Task: estimate the DFT (r2SCAN) result for tetragonal Zr4AuIn3 (P4/mmm, No. 123).
Answer: formation enthalpy -0.47 eV per atom

Task: estimate the r2SCAN+rVV10 result for trigonal Na2CdS2 (P3m1, No. 156).
Answer: formation enthalpy -1.07 eV per atom